r2SCAN ΔSCF on r2SCAN+rVV10 geometries run on bare (111) surface of cubic bixbyite In₂O₃, surface In atom (bonded to 4 O, and to 2 F of the adsorbate; 1.2 Å below the adsorbate-free surface's top heavy atom) beside reacted F2 (split into 2 × F (on In)), areal coverage of 0.56 per square nanometer (remark: its lab check passed, but had no case like this; its calibration, in a metal, may not carry over; other products may be lower) finished: BE(In 3d5/2) relative to E_vac of the surface prior to adsorption (single-line experimental calibration) = 450.05 eV
HSE06 ΔSCF on r2SCAN+rVV10 geometries run on clean (110) surface of InP, In atom (in C2H6In; bonded to 2 C, and to P and In of the surface) of reacted InMe3 (split into C2H6In (on In and P) and CH3 (on P)), areal coverage of 0.68 per square nanometer (remark: its lab check passed, but had no case like this; its calibration, in a metal, may not carry over; other products may be lower) finished: BE(In 3d5/2) relative to E_vac of the surface prior to adsorption (single-line experimental calibration) = 448.42 eV